First-principles data

Calculations on the band of the C-H stretch of CH3 bonded to N (the highest in wavenumber of 3 such; 3 modes per cell) at the reacting site after the step N-H* + Hf(NMe2)4 → N-Hf(NMe2)3* + HNMe2 on (101̄0) surface of AlN with one NH₂ group bonded to each outermost aluminum and one hydrogen atom to each outermost nitrogen (computational cell 0.9 nm² in area) with r²SCAN+rVV10 (remark: noisy force constants; the product may have lower forms) yield a Cartesian spring constant between the bonded atoms along the internuclear axis of 29.6 eV/Å².